scalar-relativistic LDA gives an isolated Br⁰–Cs⁰ atom pair (lowest electronic state found, head-on collision, by centre-of-mass energy) (remark: not checked against measurements) a distance of closest approach (at 1000 eV) of 0.689 Å and a distance of closest approach (at 3000 eV) of 0.4832 Å. scalar-relativistic r2SCAN predicts that an isolated Sc⁰–Cr⁰ atom pair (lowest electronic state found, head-on collision, by centre-of-mass energy) (remark: not checked against measurements) has a distance of closest approach (at 1000 eV) of 0.4943 Å and a distance of closest approach (at 3000 eV) of 0.3309 Å. scalar-relativistic Hartree-Fock predicts that an isolated B⁰–Cr⁰ atom pair (lowest electronic state found, head-on collision, by centre-of-mass energy) (remark: not checked against measurements) has a distance of closest approach (at 3 eV) of 1.534 Å, a distance of closest approach (at 10 eV) of 1.196 Å, a distance of closest approach (at 30 eV) of 0.928 Å, a distance of closest approach (at 100 eV) of 0.695 Å, a distance of closest approach (at 300 eV) of 0.500 Å and a distance of closest approach (at 1000 eV) of 0.3107 Å. scalar-relativistic PBE0 gives an isolated Cd⁰–Ba⁰ atom pair (lowest electronic state found, head-on collision, by centre-of-mass energy) (remark: not checked against measurements) a distance of closest approach (at 1 eV) of 2.737 Å, a distance of closest approach (at 3 eV) of 2.341 Å, a distance of closest approach (at 10 eV) of 1.921 Å, a distance of closest approach (at 30 eV) of 1.584 Å, a distance of closest approach (at 100 eV) of 1.255 Å and a distance of closest approach (at 300 eV) of 0.996 Å. scalar-relativistic ωB97M-V predicts that an isolated N⁰–Mn⁰ atom pair (lowest electronic state found, head-on collision, by centre-of-mass energy) (remark: not checked against measurements) has a distance of closest approach (at 1 eV) of 1.269 Å, a distance of closest approach (at 3 eV) of 1.197 Å, a distance of closest approach (at 10 eV) of 1.066 Å, a distance of closest approach (at 30 eV) of 0.902 Å, a distance of closest approach (at 100 eV) of 0.709 Å and a distance of closest approach (at 300 eV) of 0.539 Å. scalar-relativistic CCSD(T) gives an isolated Br⁰–Kr⁰ atom pair (lowest electronic state found, head-on collision, by centre-of-mass energy) (remark: not checked against measurements) a distance of closest approach (at 1 eV) of 2.435 Å, a distance of closest approach (at 3 eV) of 2.139 Å, a distance of closest approach (at 10 eV) of 1.795 Å, a distance of closest approach (at 30 eV) of 1.462 Å, a distance of closest approach (at 100 eV) of 1.138 Å and a distance of closest approach (at 300 eV) of 0.860 Å. scalar-relativistic MP2 gives an isolated Sr⁰–Y⁰ atom pair (lowest electronic state found, head-on collision, by centre-of-mass energy) (remark: not checked against measurements) a distance of closest approach (at 30 eV) of 1.523 Å, a distance of closest approach (at 100 eV) of 1.191 Å, a distance of closest approach (at 300 eV) of 0.909 Å and a distance of closest approach (at 1000 eV) of 0.641 Å. scalar-relativistic PBE0 gives an isolated Be⁰–K⁰ atom pair (lowest electronic state found, head-on collision, by centre-of-mass energy) (remark: not checked against measurements) a distance of closest approach (at 1 eV) of 2.256 Å, a distance of closest approach (at 3 eV) of 1.828 Å, a distance of closest approach (at 10 eV) of 1.315 Å, a distance of closest approach (at 30 eV) of 1.004 Å, a distance of closest approach (at 100 eV) of 0.706 Å and a distance of closest approach (at 300 eV) of 0.4571 Å. scalar-relativistic ωB97M-V gives an isolated pair of neutral Kr and Ru atoms (lowest electronic state found, head-on collision, by centre-of-mass energy) (remark: not checked against measurements) a distance of closest approach (at 1 eV) of 2.215 Å, a distance of closest approach (at 3 eV) of 1.958 Å, a distance of closest approach (at 10 eV) of 1.688 Å, a distance of closest approach (at 30 eV) of 1.425 Å, a distance of closest approach (at 100 eV) of 1.143 Å and a distance of closest approach (at 300 eV) of 0.901 Å.